hexagonal HfTe [No. 187]
functional: PBEsol
volume: 22.7 Å^3/atom

tetragonal YInAl2N4 [No. 82], +4.5% biaxial strain parallel to (001)
functional: PBEsol
volume: 13.1 Å^3/atom